Computed values

| crystal | space group | case | method | remark | result |
|---|---|---|---|---|---|
| monoclinic HfO2 | P21/c | W on Hf's site next to interstitial H, charge 0, spin 1/2, about C1 symmetry, nucleus: H with 1 W at 1.64 Å, part of the defect, 1.64 Å from the atom with the most spin | HSE06 | - | ¹H isotropic hyperfine coupling constant -56.7 MHz; ¹H dipolar hyperfine coupling T (A∥ = a_iso + 2T) 10.8 MHz; net spin within the atom's Voronoi cell -0.003 electrons; s-orbital spin population in the atom's PAW sphere -0.014 electrons; p-orbital spin population in the atom's PAW sphere 0.001 electrons |
| clean Ta(110) surface | - | band of the bend of CH bonded to two C and two Ta (the 2nd highest in wavenumber of 9 such; 2 modes per cell) at the reacting site after the step RuCp2 → Ru(C5H5)* + C5H5*, 1.2 nm² cell | r2SCAN+rVV10 | the product may have lower forms | fraction of the band's vibrational character from the assigned motion 76 % |
| gas-phase dissociative ionization e⁻ + Si(NMe2)2(NEtMe) → Si(NMe2)(NEtMe) + NMe2⁺ (rearranged) + 2 e⁻ | - | - | ωB97M-V//ωB97X-D3(BJ) | not checked against measurements | 0 K thermochemical limit for the reaction 7.63 eV |
| a parallel bilayer of H-WTe2 on GaS midway between AbbA BcB and AbbA CaC stacking | - | sites lettered from the bottom, anions in capitals, strained to a common lattice | LDA | not checked against measurements | energy relative to AbbA BcB stacking 7.33 meV per unit cell; interlayer distance between facing atomic planes 3.351 angstrom; ΔV (top vacuum − bottom vacuum) 16.9 mV |
| amorphous mixed oxide of indium, gallium and zinc in the atomic proportions 2:3:1 | - | O atom (bonded to 1 In, 2 Ga and 1 Zn; to 1 In, 1 Ga and 1 Zn without the defect; 3.61 Å from the defect) at an O vacancy holding one H (charge -1; as H on metal; the missing O was bonded to 1 In, 2 Ga and 1 Zn; nearest metals Zn at 1.6 Å, Ga at 2.0 Å, Ga at 2.1 Å, In at 2.5 Å and Ga at 2.9 Å) | r2SCAN | such values missed their lab check; a learned potential made the glass; it may ionize in a larger cell; metals trap two of the electrons, and in HSE06 such forms are almost never as stable as charge +1 | ¹⁷O C_Q -3.86 MHz; asymmetry parameter η of the electric field gradient tensor 0.45 |
| InGaZnO4 glass | - | reaction Zn-O + NH3 → Zn-NH2 + H-O of one molecule with one Zn-O bond, at one 1.97 Å bond picked as typical, with the attacked Zn bonded to 5 O, and the leaving O to 1 Zn and 3 In at angles of 92°, 115° and 139° to the bond | transition-state theory on r2SCAN+rVV10 | not checked against measurements; a learned potential made the glass; other bonds change too; the search is unsure in glasses with a metal; includes the molecule's move from another atom, where it may react more easily; the attacked bond doesn't fully break; no tunnelling or back reaction | log10 rate coefficient (s⁻¹, molecule already at the bond, 400 °C) -0.6; log10 rate coefficient (s⁻¹, molecule already at the bond, 900 °C) 5.3 |
| thermal atomic layer deposition of Mo on Mo(111) from MoO2Cl2 and O2, with MoO2Cl2 dosed first | - | doses: 10 Pa for 2 s then 100 Pa for 10 s, with 5 s purges | a mean-field microkinetic model on RPBE//rev-vdW-DF2 (worse than guessing on published processes) | this model missed its lab check; a real surface may go on oxidising; saturation is unsure, as dense layers rebuild the surface; no growth of Mo, with solid Mo4O11 favoured; that may be false, as this functional puts deposition too far uphill | net Mo GPC at 300 °C -0.011 atoms/nm² |
| amorphous mixed oxide of indium, gallium and zinc in the atomic proportions 2:1:2 | - | O atom (neighbours Ga at 1.86 Å (which has 5 O), Zn at 1.89 Å (5 O), Zn at 1.90 Å (4 O); 3.94 Å from the defect) at an O vacancy (charge +2; the missing O was bonded to 3 In and 1 Zn; nearest metals Zn at 2.0 Å, In at 2.2 Å, In at 2.6 Å, Zn at 2.8 Å and In at 3.2 Å) | LAK on r2SCAN geometries | such values missed their lab check; a learned potential made the glass | ¹⁷O C_Q 4.12 MHz; asymmetry parameter η of the electric field gradient tensor 0.37 |
| Be at an Ni site in a-Ni50Ta50 | - | mean over sites | PBEsol on r2SCAN geometries | not checked against measurements; a learned potential made the glass; only 2 sites gave a value; sites were chosen for an easy hop of the host's atom | E_b(solute–V_Ni), neighbouring pair, positive for attraction -0.18 eV; energy barrier for hopping into an adjacent Ni vacancy 1.60 eV |
| ruthenia | P42/mnm, tetragonal | rutile-type structure, in tension along [100], other stresses relaxed | r2SCAN | run without spin, though a magnetic state lies lower at the highest stress | [010] lateral strain at a longitudinal tensile strain of 1% -0.8 %; [010] lateral strain at a longitudinal tensile strain of 2.5% -2.0 %; [010] lateral strain at a longitudinal tensile strain of 5% -4.1 %; [010] lateral strain at a longitudinal tensile strain of 7.5% -6.0 %; [010] lateral strain at a longitudinal tensile strain of 10% -7.8 %; [010] lateral strain at a longitudinal tensile strain of 12.5% -9.5 % |
| the aqueous cleavage of the Si-Br bond of Si(SiH3)3-Br (a cluster model of silicon after a halogen's etch) by acid hydrolysis with H3O⁺ | - | 1 further explicit water, etchant at 1 mol/L, associative path | ωB97M-V/SMD//B3LYP-D4 | this method missed its lab check; with so few waters the separated reactants lie too high, so the etchant seems too reactive | Gibbs free energy of the reactant complex relative to the separated reactants at 25 °C 39.3 kJ/mol; Gibbs free energy of the intermediate (adduct) relative to the separated reactants at 25 °C 76.6 kJ/mol; ΔG of the product complex vs. separated reactants (25 °C) 84.8 kJ/mol |
| H/Ge(100)-(2×1) at 1 ML coverage (one H on each dimerized Ge) | - | band of the C-H stretch of CH3 bonded to N (the higher in wavenumber of 2 such; one mode per cell) at the reacting site after the step Ge-H* + Hf(NEtMe)4 → Ge-NEtMe* + HfH(NEtMe)3, 1.3 nm² cell | rev-vdW-DF2 | the product may have lower forms | average interatomic distance in the bonds that stretch 1.104 angstrom |
| S at the Σ5 (310)[001] symmetric tilt grain boundary in bcc W | - | interstitial, 1.26 solute atoms per nm² | LAK + Landauer transport | the same calculation in r2SCAN missed its lab check on pure metals' clean boundaries; may not be converged | excess specific resistance relative to the clean boundary 0.13 fΩ m²; resistance-area product 1.42 fΩ m²; average probability of electron reflection 52.0 %; Landauer conductance divided by cross-sectional area 0.3672 ×10¹⁵ S/m² |
| Cl/Si(100)-(2×1) with Cl-Si-Si-Cl dimers | - | etch step (*Si)2(*SiCl)SiCl + HCl(g) → (*Si)(*SiCl)SiCl2 + *SiH (HCl breaking the Si-Si back bond; doped with As; As in place of a subsurface Si, two bonds from the site), 1.18 nm² cell | HSE06-D3(BJ)//r2SCAN+rVV10 | a state is metallic, and so sensitive to the k-mesh; its electronic state is in doubt; its k-points omit Γ, so the gap may be too wide | calculated thin-slab bandgap (before the etch step, surface states included) 0.00 eV |
| m-zirconium(IV) oxide | - | pair made of a Cl dopant on an O site and a Ca dopant on a Zr site (ClO–CaZr), charge 0, spin 1/2, on the O site with 3 Zr at a mean 2.09 Å, about C1 symmetry, nucleus: Zr with 6 O at 2.06 to 2.19 Å and 1 Cl at 2.48 Å, 4.42 Å from the atom with the most spin | PBEsol on HSE06 geometries | this charge is never the stable one | ⁹¹Zr nuclear quadrupole coupling constant (NQCC) -32.3 MHz; net spin within the atom's Voronoi cell 0.003 electrons |
| hydrogenated a-Si containing 10 atomic percent hydrogen (represented by H12Si108) | - | reaction Si-H + HCl → Si-Cl + H2 of one molecule with one Si-H bond, at one 1.49 Å bond picked as typical, with the attacked Si bonded to 2 H and 2 Si, and the leaving H to 1 Si, with the molecule beside it, before it reacts | r2SCAN+rVV10 | a learned potential made the glass | Bader charge on the attacked Si atom 0.90 e; net Bader charge on the departing H -0.57 e; net Bader charge on the reacting molecule's Cl -0.53 e; Bader charge on the transferred H atom 0.33 e |